At the r2SCAN on r2SCAN+rVV10 geometries level, a free-standing (0001) film of 6 cation layers cut from hexagonal (P-3m1) La2O3 (indexed on a 3.9 × 3.9 × 6.1 Å cell, 2×2 cell, bare, doped with 2 N for O and 1 O vacancy per 53 Å² cell, dopants in the second cation layer) (remark: the same calculation in r2SCAN+rVV10 missed its lab check) shows a segregation energy relative to dopants at the film center (negative when segregation is favored) of 0.109 eV per N. At the r2SCAN+rVV10 level, a slab model of the monoclinic HfO2 (-111) surface (P21/c, free-standing, 6 cation layers) (with 2 H2O taken up on each face, doped with 2 N for O and 1 O vacancy per 44 Å² cell, dopants in the second cation layer) (remark: this method missed its lab check) shows a segregation energy relative to dopants at the film center (negative when segregation is favored) of -0.038 eV per N. At the one-shot HSE06 on r2SCAN+rVV10 orbitals and geometries level, a free-standing (-111) film of 6 cation layers cut from monoclinic (P21/c) Hf0.5Zr0.5O2 (Hf and Zr in alternate planes, with 2 H2O taken up on each face, doped with 2 N for O and 1 O vacancy per 44 Å² cell, dopants in the outermost cation layer at the face with the higher vacuum level before doping) (remark: the same calculation in r2SCAN+rVV10 missed its lab check) shows a segregation energy relative to dopants at the film center (negative when segregation is favored) of -1.901 eV per N. At the one-shot HSE06 on r2SCAN+rVV10 orbitals and geometries level, a slab model of the monoclinic ZrO2 (001) surface (P21/c, free-standing, 6 cation layers) (2×1 surface cell, unpassivated, 2 N substituting O plus 1 O vacancy per 54 Å² cell, dopants in the outermost cation layer) (remark: the same calculation in r2SCAN+rVV10 missed its lab check; the doped film is only metastable with the dopants in the middle) shows a segregation energy relative to dopants at the film center (negative when segregation is favored) of -0.484 eV per N.